DFT results

1. AgNi3N (Pm-3m): r²SCAN, from the Fermi surface average plasma frequency ω$_{p}$ 3.62 eV